DFT results

[DFT (r2SCAN)] Sc4CuGa3 (R-3m): elastic constant C11 = 166 GPa, elastic constant C12 = 56.3 GPa, elastic constant C13 = 40.6 GPa, elastic constant C33 = 180 GPa, elastic constant C44 = 37.1 GPa, elastic constant C14 = -26.8 GPa
[r²SCAN+rVV10] C10H4N2S4 (P21/c, #14): splitting of the top two valence bands = 0.00 eV
[r²SCAN shifted to the HSE06 gap] Ba2La2O5 (Pnma, #62): refractive index n along [100] at λ = 589 nm = 1.95, RI at 589 nm (along b) = 1.95, index of refraction for c-polarized light (589 nm) = 1.96
[DFT (r2SCAN)] Mg17CuZn11 (Cm): formation energy = -0.07 eV atom⁻¹